Calculated properties

LiRhGa<sub>2</sub> (Fm-3m) | r²SCAN (VASP) (remark: not checked against measurements) | ballistic conductance per unit area across the (001) plane 0.924 ×10¹⁵ S/m² | ballistic conductance per unit area across the (110) plane 0.891 ×10¹⁵ S/m² | ballistic conductance per unit area across the (111) plane 0.922 ×10¹⁵ S/m² | direction-averaged specific Sharvin conductance 0.912 ×10¹⁵ S/m²
gas-phase reaction CH3CH2OH + cyclo[NHSiH2NHSiH2] → CH3CH2OSiH2NHSiH2NH2, second reactant: a molecular model of a silazane ring of two Si; surface modeled: silicon nitride | ωB97X-D3(BJ) (remark: a structure keeps a stray imaginary mode) | activation entropy ΔS‡ at 298 K and 1 bar for the singlet pathway from isolated reactants -176.7 J/(mol K) | ZPE contribution to ΔH‡ relative to the separated reactants on the singlet surface 2.6 kJ/mol
clean (110) surface of tungsten, C atom (in C8H22MoN4; bonded to 2 H and N, and to W of the surface) of reacted Mo(NMe2)4 (split into C8H22MoN4 (on W) and 2 × H (on W)), θ = 0.88 nm⁻² | r²SCAN ΔSCF on r²SCAN+rVV10 geometries (remark: its lab check passed, but had no case like this; other products may be lower) | binding energy E<sub>b</sub> of the carbon 1s level with respect to the Fermi energy after calibration to one experimental line 283.71 eV
Zn-doped polar orthorhombic Hf<sub>0.5</sub>Zr<sub>0.5</sub>O<sub>2</sub> (Pca2₁) with Zn on 3.12% of cation sites and charge-compensating vacancies on 1.56% of O sites, film orientation (001), biaxial strain +2%, alloy model: one Zr<sub>16</sub>Hf<sub>15</sub>ZnO<sub>63</sub> SQS, domain state: single, tensor axes: 1 = long axis, 3 = P direction from the fluorite reference | r²SCAN+rVV10 (remark: not checked against measurements) | clamped-film piezoelectric coefficient d<sub>33</sub>,f along the film normal -5.53 pm/V